According to r²SCAN, Sc₆IrSn₂ (P-62m, #189) has a N(EF) of 0.68 per eV per atom.
According to r²SCAN, Bi(BF₄)₃ (P6₃/m, #176) has a hole effective mass along the c axis of 4.2 m_e.
According to r²SCAN+rVV10 shifted to the HSE06 gap, C₁₈H₁₄Cl₂PdS₂ (P-1, #2) has a direct absorption onset at α = 1 μm⁻¹ of 3.39 eV, a calculated absorption edge offset above Eg of 0.02 eV, a direct absorption onset at α = 10 μm⁻¹ of 3.79 eV, a 589 nm absorption coefficient due to k-conserving transitions of 0.00 per μm and a photovoltaic efficiency limit of a 0.5 μm film from direct optical transitions of 1.2 %.
According to r²SCAN, LuSnSbO₆ (P312, #149) has an occupation n_5d per Lu atom of 1.1, a lutetium 5d band centre (filled states only, valence band top at zero) of -2.60 eV, an occupation n_4f per Lu atom of 14, a lutetium 4f band centre (filled states only, valence band top at zero) of -1.67 eV, an occupation n_5s per Sn atom of 0.6 and a tin 5s band centre (filled states only, valence band top at zero) of -5.95 eV.
At the r²SCAN+rVV10 level, Sr₃P₂ (I-42d, #122) shows a ratio of bulk modulus to shear modulus of 1.55, a longitudinal acoustic velocity of 4.41 km s⁻¹, a S-wave velocity VS of 2.60 km s⁻¹, a Debye-averaged speed of sound of 2.88 km s⁻¹, a characteristic Debye temperature Θ of 276 K and an amorphous limit of the lattice thermal conductivity of 0.55 W/m-K.
At the r²SCAN+U level, Tl3Mn2SnF9 (P-3m1) shows an average spin moment ms per Mn site including the moments it induces of 5 μB.
At the r²SCAN+rVV10 level, VTc₂O₈ (C2/m, #12) shows a hole effective mass along b of 0.39 m_e, a hole effective mass at 14° from the a axis of 6.8 m_e and a hole effective mass at 14° from the normal to the ab plane of 37 m_e.
According to r²SCAN, Ag₄Zn (I4/m, #87) has a second-order elastic constant C11 of 130 GPa, a second-order elastic constant C12 of 86.9 GPa, a second-order elastic constant C13 of 97.4 GPa, a second-order elastic constant C33 of 117 GPa, a second-order elastic constant C44 of 41.6 GPa and a second-order elastic constant C66 of 32.5 GPa.